Calculated properties

compound  symmetry  functional  result
Ag₄Zn₂Ga₅  #12  PET-OMAD-S (machine-learned potential)  G_VRH 19.02 GPa; VRH Young's modulus 52.95 GPa; Poisson's ratio (Hill) 0.392; polycrystalline P-wave velocity 3.560 km s⁻¹; speed of sound (shear waves, polycrystal) 1.499 km s⁻¹; θ_D from elastic constants 199.2 K
In2Al5GaP6Sb2  Pm  PET-OMAD-S (machine-learned potential)  G_VRH 32.20 GPa; VRH Young's modulus 83.44 GPa; maximum zone-centre vibrational frequency of the computational cell 426.9 cm^-1; excess enthalpy over a mechanical mixture of R3m InAl₃P₃Sb and R3m InGa₃P₃Sb -11.50 meV per atom; Poisson's ratio (Hill) 0.296; empirically estimated Vickers hardness 4.862 GPa
Ru₇Ir₅  #156  PET-MAD-S 1.6 (machine-learned potential)  G_VRH 147.9 GPa; VRH Young's modulus 374.1 GPa; single-crystal elastic constant C11 487.6 GPa; single-crystal elastic constant C12 151.2 GPa; single-crystal elastic constant C13 144.7 GPa; single-crystal elastic constant C33 530.2 GPa
YFeF₆  #225  PBEsol  G_VRH 36.50 GPa; VRH Young's modulus 96.49 GPa; single-crystal elastic constant C11 227.2 GPa; single-crystal elastic constant C12 21.65 GPa; single-crystal elastic constant C44 15.05 GPa; largest local magnetic moment (spin contribution) 4.074 μB
Pd6AuIn8  R-3  PET-OMat-S (machine-learned potential)  G_VRH 28.54 GPa; VRH Young's modulus 77.49 GPa; single-crystal elastic constant C11 121.1 GPa; single-crystal elastic constant C12 73.65 GPa; single-crystal elastic constant C13 65.83 GPa; single-crystal elastic constant C33 169.4 GPa
Pt₂Cu₃Al₂  #160  PET-OMAD-S (machine-learned potential)  G_VRH 62.37 GPa; VRH Young's modulus 165.6 GPa; single-crystal elastic constant C11 246.1 GPa; single-crystal elastic constant C12 124.6 GPa; single-crystal elastic constant C13 98.43 GPa; single-crystal elastic constant C33 306.6 GPa
Ta₈Pb  #139  SevenNet-0 (machine-learned potential)  G_VRH 23.20 GPa; VRH Young's modulus 66.43 GPa; single-crystal elastic constant C11 180.1 GPa; single-crystal elastic constant C12 157.4 GPa; single-crystal elastic constant C13 149.4 GPa; single-crystal elastic constant C33 188.2 GPa
Ru₄Cu₃Al₇  #123  PET-OMat-S (machine-learned potential)  G_VRH 89.13 GPa; VRH Young's modulus 224.8 GPa; single-crystal elastic constant C11 254.3 GPa; single-crystal elastic constant C12 118.0 GPa; single-crystal elastic constant C13 101.0 GPa; single-crystal elastic constant C33 263.7 GPa
Rh2BiPS2  P21  MACE-MPA-0+D3(BJ) (machine-learned potential)  G_VRH 64.56 GPa; VRH Young's modulus 169.1 GPa; maximum zone-centre vibrational frequency of the computational cell 342.1 cm^-1; excess enthalpy over a mechanical mixture of P213 RhBiS and P213 RhPS 85.76 meV per atom; Poisson's ratio (Hill) 0.310; polycrystalline P-wave velocity 5.366 km s⁻¹
CoPt₂Al₄  #10  PET-OMat-S (machine-learned potential)  G_VRH 81.88 GPa; VRH Young's modulus 208.1 GPa; maximum zone-centre vibrational frequency of the computational cell 407.8 cm^-1; Poisson's ratio (Hill) 0.270; polycrystalline P-wave velocity 5.389 km s⁻¹; speed of sound (shear waves, polycrystal) 3.023 km s⁻¹
Ba3SrPd4Te4  C2  MACE-MPA-0 (machine-learned potential)  G_VRH 20.42 GPa; VRH Young's modulus 53.40 GPa; maximum zone-centre vibrational frequency of the computational cell 149.6 cm^-1; excess enthalpy over a mechanical mixture of I41md BaPdTe and I41md SrPdTe 4.381 meV per atom; Poisson's ratio (Hill) 0.308; polycrystalline P-wave velocity 3.331 km s⁻¹
Rh₅Ni  #123  SevenNet-l3i5 (machine-learned potential)  G_VRH 93.22 GPa; VRH Young's modulus 248.3 GPa; single-crystal elastic constant C11 409.5 GPa; single-crystal elastic constant C12 129.6 GPa; single-crystal elastic constant C13 210.5 GPa; single-crystal elastic constant C33 297.5 GPa